Calculations on Ru(0001) with one top-layer Ru atom replaced by Cl (Cl moves off-site on relaxation) with RPBE on rescaled rev-vdW-DF2 geometries (remark: the same calculation in rev-vdW-DF2 missed its lab check on pure metals) yield a substitution energy (Cl taken from gaseous HCl minus ½ H2, Ru returned to solid Ru) of 0.14 eV and a segregation energy (from the like site 4.2 Å deep, negative if this site is favored) of -4.69 eV. With r2SCAN+rVV10, we obtain for a C atom (in C12H15Hf; bonded to 3 C and Hf; one of 2 alike) of the adsorbed product of the step O-Hf(MeCp)2(OMe)* → O-HfH(MeCp)2* + H2C=O (earlier: Hf(MeCp)2Me(OMe) binds at O-H and loses Me as CH4) on α-cristobalite SiO2(101) with 4.9 single silanols per nm² (coverage 0.61 per nm²) (remark: the product may have lower forms) a shortest bond length C-C of 1.42 Å, a longest bond length C-C of 1.49 Å, a bond length C-Hf of 2.55 Å and a height above the adsorbate-free surface's top heavy atom of 3.0 Å. Calculations on an O atom (neighbours Zn at 1.90 Å (which has 4 O), Zn at 1.96 Å (4 O), Zn at 1.98 Å (4 O), Zn at 2.05 Å (5 O); 2.6 Å from the defect) at interstitial H (charge -1; as H on metal; nearest metals Zn at 1.6 Å, Zn at 1.7 Å, Zn at 2.5 Å, Zn at 2.9 Å and Zn at 3.1 Å) in low-density a-InGaZnO4 model with ρ = 5.53 g·cm⁻³ with r2SCAN ΔSCF (remark: not checked against measurements; a learned potential made the glass; usually not the lowest form at this charge; includes a lasting rearrangement of the glass; without the cell's charged background, about 0.2 eV higher per unit of positive charge) yield a core-level O 1s binding-energy shift (relative to its element's mean in the defect-free film) of -0.48 eV. With r2SCAN+rVV10, we obtain for a freestanding (100)-oriented HfO2 thin film 6 cation layers thick, cut from the ferroelectric orthorhombic Pca2_1 phase (polar c axis, 1 O replaced with Cl (2 Cl per O) on each face of a 25 Å² surface cell) (remark: the same calculation in HSE06 missed its lab check; the k-mesh can miss a band edge) an ionisation energy (from the bulk band edge, mean of both faces) of 8.63 eV.